First-principles data

Formula, Space group, System, Method, Remark, Result
spinel CdIn2O4, Fd-3m, +1.6% biaxial strain in the (001) plane, GGA-PBE, -, "strain-induced change in total energy 2.854 meV/atom; average in-plane normal stress (+ tensile, − compressive) 2.071 GPa"
Sc2GaY2N5, "I4/mmm, no. 139", "uniaxial [100] strain of +1%, laterally clamped", LAK, -, "strain-induced change in total energy 1.325 meV/atom; uniaxial stress (+ tensile, − compressive) 3.281 GPa"
HfSnSi2O8, "Pm, no. 6", "(001) biaxial strain, ε∥ = +3%, ε⊥ = 0", GGA-PBEsol, doubtful, strain-induced change in total energy 27.53 meV/atom
ordered Si0.5Ge0.125Sn0.375, "Cm, no. 8", "(001) biaxial strain, ε∥ = -4.5%, ε⊥ = 0", SevenNet-0 (machine-learned potential), doubtful: it relaxed to a cell whose proportions differ from the given one's by over 8%, "strain-induced change in total energy 45.82 meV/atom; average in-plane normal stress (+ tensile, − compressive) -7.049 GPa"
LiRuN, "P6_3mc, no. 186", under biaxial strain of +0.8% in the (0001) plane, GGA-PBEsol, -, "strain-induced change in total energy 2.149 meV/atom; average in-plane normal stress (+ tensile, − compressive) 3.588 GPa"
MnFePtNi, "Pmm2, no. 25", "(001) biaxial strain, ε∥ = -1.5%, ε⊥ = 0", MACE-MPA-0 (machine-learned potential), -, "strain-induced change in total energy 8.695 meV/atom; average in-plane normal stress (+ tensile, − compressive) -7.239 GPa"
PtNi2Al3, "Fmm2, no. 42", +2.4% [100] uniaxial strain, CHGNet 0.3.0 (machine-learned potential), -, "strain-induced change in total energy 2.930 meV/atom; uniaxial stress (+ tensile, − compressive) 2.941 GPa"
Ba2SrTi3O9, "Cmmm, no. 65", under biaxial strain of +0.5% in the (001) plane, MACE-MPA-0 (machine-learned potential), -, "strain-induced change in total energy 0.629 meV/atom; average in-plane normal stress (+ tensile, − compressive) 1.558 GPa"
BaNi2P2O8, "R-3, no. 148", under biaxial strain of +0.5% in the (10-10) plane, SevenNet-0 (machine-learned potential), -, "strain-induced change in total energy 0.217 meV/atom; average in-plane normal stress (+ tensile, − compressive) 0.556 GPa"
2H-germanium, -, under biaxial strain of +3.6% in the (10-10) plane, Tersoff (force field), -, "strain-induced change in total energy 29.57 meV/atom; average in-plane normal stress (+ tensile, − compressive) 5.476 GPa"
ordered Cd0.4Zn0.6O, "R3m, no. 160", under biaxial strain of -1.5% in the (10-10) plane, CHGNet 0.3.0+D3(BJ) (machine-learned potential), -, "strain-induced change in total energy 2.594 meV/atom; average in-plane normal stress (+ tensile, − compressive) -1.967 GPa"
2H-elemental silicon, -, "(10-10) biaxial strain, ε∥ = +1%, ε⊥ = 0", PET-OMAD-S (machine-learned potential), -, "strain-induced change in total energy 2.563 meV/atom; average in-plane normal stress (+ tensile, − compressive) 2.019 GPa"
WSn3S8, "R-3m, no. 166", under biaxial strain of -2.4% in the (0001) plane, PET-OMAD-S (machine-learned potential), -, "strain-induced change in total energy 5.880 meV/atom; average in-plane normal stress (+ tensile, − compressive) -1.837 GPa"
lead zirconium oxide, "Cmcm, no. 63", +2.4% [100] uniaxial strain, r²SCAN, -, "strain-induced change in total energy 5.505 meV/atom; uniaxial stress (+ tensile, − compressive) 5.294 GPa"
Sc2In2Al3N7, "R3m, no. 160", "(0001) biaxial strain, ε∥ = -3%, ε⊥ = 0", CHGNet 0.3.0 (machine-learned potential), -, "strain-induced change in total energy 28.15 meV/atom; average in-plane normal stress (+ tensile, − compressive) -15.42 GPa"
CdZn2O3, I-4m2, +0.75% biaxial strain in the (001) plane, DFT-LDA, -, "strain-induced change in total energy 0.347 meV/atom; average in-plane normal stress (+ tensile, − compressive) 0.593 GPa"
ordered Sn0.25Si0.25Ge0.5, "R3m, no. 160", under biaxial strain of +1% in the (0001) plane, GFN1-xTB (tight binding), -, "strain-induced change in total energy 1.862 meV/atom; average in-plane normal stress (+ tensile, − compressive) 1.180 GPa"
rhombohedral BaTiO3, R3m, "-4.5% uniaxial strain along [0001], other dimensions held", PW91, -, "strain-induced change in total energy 21.07 meV/atom; uniaxial stress (+ tensile, − compressive) -11.69 GPa"
monoclinic ZrO2, P21/c, +1% uniaxial strain along [001], rigid-ion Morse (force field), -, "strain-induced change in total energy 0.575 meV/atom; uniaxial stress (+ tensile, − compressive) 1.458 GPa"
In2GaAl3N6, "Cm, no. 8", "+3% shear, axes [100] and [010]", PET-OMat-S (machine-learned potential), -, strain-induced change in total energy 2.903 meV/atom; shear stress σs 2.489 GPa
ordered AlP0.5Sb0.5, "R3m, no. 160", under biaxial strain of -1.6% in the (11-20) plane, PET-OMAD-S (machine-learned potential), -, "strain-induced change in total energy 4.711 meV/atom; average in-plane normal stress (+ tensile, − compressive) -1.954 GPa"
ordered Hf0.5Zr0.5C, "P4/mmm, no. 123", -2.4% [001] uniaxial strain, PET-MAD-S 1.6 (machine-learned potential), -, "strain-induced change in total energy 10.90 meV/atom; uniaxial stress (+ tensile, − compressive) -11.77 GPa"
GeSi2O6, "C222, no. 21", "(100) biaxial strain, ε∥ = +2%, ε⊥ = 0", rigid-ion Morse (force field), -, "strain-induced change in total energy 10.56 meV/atom; average in-plane normal stress (+ tensile, − compressive) 5.499 GPa"
Mo2S3Te, P3m1, +4.5% uniaxial strain along [0001], PET-OMAD-S+D3(BJ) (machine-learned potential), -, "strain-induced change in total energy 8.399 meV/atom; uniaxial stress (+ tensile, − compressive) 2.989 GPa"
ordered Hf0.25Zr0.75O2, "P-42m, no. 111", "(001) biaxial strain, ε∥ = +2%, ε⊥ = 0", PET-OMat-S (machine-learned potential), -, "strain-induced change in total energy 15.42 meV/atom; average in-plane normal stress (+ tensile, − compressive) 10.24 GPa"
ThSbTe, "P4/nmm, no. 129", under biaxial strain of -1% in the (100) plane, r²SCAN, -, "strain-induced change in total energy 2.130 meV/atom; average in-plane normal stress (+ tensile, − compressive) -1.120 GPa"
14H-carborundum, "P3m1, no. 156", under biaxial strain of -0.8% in the (0001) plane, Tersoff (force field), -, "strain-induced change in total energy 2.502 meV/atom; average in-plane normal stress (+ tensile, − compressive) -5.041 GPa"
HfSi3O8, "C2/m, no. 12", "+0.75% shear, axes [010] and [100]", GGA-PBE, -, strain-induced change in total energy 0.276 meV/atom; shear stress σs 1.303 GPa
CuInPI, "I2_12_12_1, no. 24", "+4.5% shear, axes [010] and [001]", MACE-MPA-0 (machine-learned potential), -, strain-induced change in total energy 2.434 meV/atom; shear stress σs 0.625 GPa
Ge2PBr, -, "isolated sheet, biaxial strain ε∥ = +1%", PET-OMAD-S (machine-learned potential), -, strain-induced change in total energy 1.067 meV/atom; mean in-plane stress (σxx + σyy)/2 (negative in compression) 0.789 N/m
HfPtSe2Te2, -, "isolated sheet, biaxial strain ε∥ = +1.5%", DFT-LDA, -, strain-induced change in total energy 4.288 meV/atom; mean in-plane stress (σxx + σyy)/2 (negative in compression) 1.162 N/m
Sn2Si3C2Ge3, R3m, -2.4% biaxial strain in the (0001) plane, SevenNet-l3i5 (machine-learned potential), doubtful: it relaxed to a cell whose proportions differ from the given one's by over 8%, "strain-induced change in total energy 3.204 meV/atom; average in-plane normal stress (+ tensile, − compressive) -1.182 GPa"